Computed values

Mo<sub>4</sub>C<sub>3</sub> [R3m, rhombohedral], V<sub>Mo</sub><sup>0</sup> (site 3 of 4), 28-atom cell / r2SCAN / mean outward relaxation of the nearest neighbours around the defect -0.083 Å / largest host-atom relaxation distance 0.106 Å
Zr<sub>3</sub>S<sub>2</sub>Se<sub>4</sub> [C2/m, monoclinic], sheet, 3 layers / HSE06+D3(BJ) / ionisation energy 6.30 eV